DFT results

* rhombohedral Ga3AlN4(11-20) slab in R3m, d_slab = 4.7 Å: PBEsol surface energy 2.1 J/m2
* MgSnSi2O6 in C2/c, (001) surface, 10.3 Å film: HISS ionization energy 6.7 eV
* tetragonal Ag2ClI in I-42d: PBEsol elastic constant C33 42.10 GPa, elastic constant C44 7.75 GPa, highest zone-centre vibration of the computed cell 189.4 cm⁻¹, Poisson's ratio (Hill average) 0.439, longitudinal speed of sound in a polycrystal 2.792 km/s, transverse speed of sound in a polycrystal 0.919 km/s
* trigonal BaMgAsH in P3m1: GLLB-SC hole mass (harmonic mean over directions) 0.709 m_e
* CaZr4Zn5 in P4/mmm, (110) surface, 9.5 Å film: r2SCAN work function 3.9 eV
* trigonal Si5C3 in P3m1, neutral C vacancy defect (site 2 of 3), 32-atom simulation cell, Si-rich chemical potentials: PBEsol formation energy -1.3 eV
* hexagonal RuZn2Si in P6_3/mmc: PBEsol lowest optical phonon at the zone centre (negative if imaginary) 92.08 cm⁻¹
* trigonal La6AuAg2 in P-3m1: HSE06 (remark: doubtful: it includes the strain energy of another functional's geometry) formation energy -0.2 eV/atom
* tetragonal RhCu4Al5(110) slab in P4/m, d_slab = 18.6 Å: HSE06 (remark: doubtful: it includes the strain energy of another functional's geometry) surface energy 1.5 J/m2
* cubic Ti6PdBi in Pm-3, neutral Pd vacancy defect, 32-atom supercell: r2SCAN mean outward shift of the defect site's first shell of neighbours 0.053 Å, largest shift of a host atom 0.058 Å
* tetragonal Sr2YCu3O6(101) slab in P4/mmm, d_slab = 10.7 Å: r2SCAN mean distance to the nearest neighbour 2.006 Å, distance between the film's outermost nuclei 9.670 Å, shortest distance between two atoms 1.765 Å
* monoclinic Sr2VN3(001) slab in C2/c, d_slab = 6.1 Å: HSE06 mean distance to the nearest neighbour 2.011 Å, distance between the film's outermost nuclei 4.741 Å, shortest distance between two atoms 1.693 Å